First-principles data

LiIr2Sn3 (space group P63/mmc)
functional: Meep, on r2SCAN
contrast for dense lines and spaces on the mask: 93.5 %
mask-induced best-focus difference between two pitches: 7.7 nm

AlGa₂Ni₄Mn (space group R3̄m)
functional: Meep, on r2SCAN
contrast for dense lines and spaces on the mask: 95.6 %
mask-induced best-focus difference between two pitches: 6.0 nm

Bi₅InCd₂ (space group Cm)
functional: Meep, on r2SCAN+rVV10
contrast for dense lines and spaces on the mask: 94.0 %
mask-induced best-focus difference between two pitches: 18.7 nm

CuPt₃Y₂ (space group R3̄m)
functional: Meep, on r2SCAN
contrast for dense lines and spaces on the mask: 96.3 %
mask-induced best-focus difference between two pitches: 6.4 nm